Simulation summary

At the SevenNet-l3i5 (machine-learned potential) level, Sr3CoC3P2N [Pm] shows a formation energy of -0.40 eV per atom.
According to vdW-DF2, MnFe3Al2 [Cmmm] (at 4 GPa) has a density of states within about 0.2 eV of the Fermi level of 0.956 states/eV per atom, a spin polarisation near the Fermi level of 40.04 % and a largest spin moment on one atom of 1.430 μB.
At the DFT-r2SCAN level, PbB2S4 [I422] shows an elastic constant C33 of 167.7 GPa, an elastic constant C44 of 25.65 GPa, a Poisson's ratio (Hill average) of 0.269, a longitudinal speed of sound in a polycrystal of 4.544 km/s, a transverse speed of sound in a polycrystal of 2.553 km/s and an elastic Debye temperature of 315.2 K.
At the DFT-r2SCAN level, Co2AgNi2Al5 [Amm2] shows a magnetic moment of 0.15 μB per atom.